Simulation summary

crystal	system	functional	remark	result
monoclinic HfO2(-111), initially bare, with O replaced by S at 6.9 per nm²	recoil ejection of HfS from the surface, kick along the outward normal to the group HfS as a whole with ligands that it shared with its neighbours, which has 4 Hf-S and 1 S-Hf bonds to the surface and whose Hf lies 1.21 Å below the highest atom, 1.31 nm² cell at 0 K, one trajectory after a recoil of 16.34 eV, the departing fragment being the kicked atoms with any ligands that hung on them, less any that have broken away	r²SCAN molecular dynamics	-	total on-site magnetic moment of the departing fragment's atoms at 14.63 fs 0.00 μ_B; total on-site magnetic moment of the departing fragment's atoms at 29.33 fs 0.00 μ_B; total on-site magnetic moment of the departing fragment's atoms at 44.66 fs 0.00 μ_B; total on-site magnetic moment of the departing fragment's atoms at 58.15 fs 0.00 μ_B; total on-site magnetic moment of the departing fragment's atoms at 75.43 fs 0.00 μ_B; total on-site magnetic moment of the departing fragment's atoms at 96.43 fs 0.00 μ_B
Si(100)-(2×1) with Cl-saturated dimers (1 Cl on each dimer Si)	recoil ejection of SiCl from the surface, kick 50° from the outward normal at a random open azimuth to the group SiCl as a whole, which has 3 Si-Si bonds to the surface and whose Si lies 1.94 Å below the highest atom, 1.18 nm² cell at 0 K, one trajectory after a recoil of 8.587 eV, the departing fragment being the kicked atoms with any ligands that hung on them, less any that have broken away	r²SCAN molecular dynamics	may be off, as the trajectory didn't conserve energy well	total on-site magnetic moment of the departing fragment's atoms at 17.38 fs 0.00 μ_B; total on-site magnetic moment of the departing fragment's atoms at 38.41 fs 0.00 μ_B; total on-site magnetic moment of the departing fragment's atoms at 80.35 fs 0.00 μ_B; total on-site magnetic moment of the departing fragment's atoms at 148.12 fs 0.00 μ_B; total on-site magnetic moment of the departing fragment's atoms at 271.34 fs 0.14 μ_B; total on-site magnetic moment of the departing fragment's atoms at 501.87 fs 0.01 μ_B
amorphous Al2O3 bearing OH, reconstructed and then loaded with 1.8 HF per square nanometre	recoil ejection of AlF2 from the surface, kick along the outward normal to the group AlF2 as a whole, which has 2 Al-O bonds to the surface and whose Al lies 1.68 Å below the highest atom, 1.11 nm² cell at 0 K, one trajectory after a recoil of 18.77 eV, the departing fragment being the kicked atoms with any ligands that hung on them, less any that have broken away	r²SCAN molecular dynamics	may be off, as the trajectory didn't conserve energy well; a learned potential made the glass	total on-site magnetic moment of the departing fragment's atoms at 7.25 fs 0.00 μ_B; total on-site magnetic moment of the departing fragment's atoms at 14.61 fs 0.00 μ_B; total on-site magnetic moment of the departing fragment's atoms at 22.21 fs 0.00 μ_B; total on-site magnetic moment of the departing fragment's atoms at 30.25 fs 0.00 μ_B; total on-site magnetic moment of the departing fragment's atoms at 40.46 fs 0.00 μ_B; total on-site magnetic moment of the departing fragment's atoms at 50.96 fs 0.00 μ_B